PBE gives Cd incorporated on the Al sublattice ($\mathrm{Cd_{Al}}$) in 3R-CuAlO$_2$ (1 in 7) a net spin moment of the cell of 1 μB and a largest spin moment on one atom of 0.121 μB.

PBEsol predicts that Sb incorporated on the Te sublattice ($\mathrm{Sb_{Te}}$) in Hg$_3$Te$_2$Br$_2$ in I2$_1$3 (1 in 8) (remark: doubtful) has a net spin moment of the cell of 0.997 μB.